Calculated properties

With PBE, we obtain for ZrP2S6 (P4_2/m) an enthalpy of formation of -0.68 eV atom⁻¹.

With r2SCAN, we obtain for LiVF6 (C2/m) a ρ of 2.82 g/cm³, an energy relative to competing phases of -57 meV/atom and a cohesive energy per atom of 4.48 eV atom⁻¹.

With r2SCAN+U, we obtain for WCrCl6 (R3) a calculated smallest direct band-gap energy Eg,dir of 1.86 eV.

With r2SCAN, we obtain for Pb3Cs2F14 (C2/m) a mean atomic volume of 19.9 Å^3/atom.

Calculations on huntite-type YSc3B4O12 with r2SCAN yield an enthalpy of formation of -3.28 eV atom⁻¹.

With HSE06, we obtain for Cu2CsP (R-3m) a net magnetization of 0.00 Bohr magnetons per atom.

Calculations on TiCrF6 (I4/mmm) with r2SCAN+U yield a mean atomic volume of 15.5 Å^3/atom.

With r2SCAN, we obtain for PtNiSi (P-62m) a ρ of 12.39 g/cm³, an energy relative to competing phases of 25 meV/atom, a cohesive energy per atom of 5.62 eV atom⁻¹ and a N(EF) of 0.23 per eV per atom.

Calculations on the (0001) surface of LiIr (P-6m2) with PBE yield a work function of 2.08 eV.

Calculations on Co3O5 (P-1) with r2SCAN+rVV10 yield a calculated smallest direct band-gap energy Eg,dir of 0.54 eV.

With HSE06, we obtain for NiK2Sb2 (Cmmm) a calculated band gap Eg of 0.00 eV.

With r2SCAN, we obtain for Fe2MnB3 (Pnma) an enthalpy of formation of -0.33 eV atom⁻¹.